First-principles data

| Formula | Symmetry | Case | Functional | Result |
|---|---|---|---|---|
| BaSrPt2As2 | P-3m1, no. 164 | superlattice with a 3 + 3 repeat | LDA | ΔHf -1.0 eV per atom |
| NiFe2Co | P-6m2 | - | PET-OMat-S (machine-learned potential) | G_Hill 44.76 GPa; E_Hill 120.5 GPa; C11 207.1 GPa; C12 140.3 GPa; C13 61.46 GPa; C33 241.5 GPa |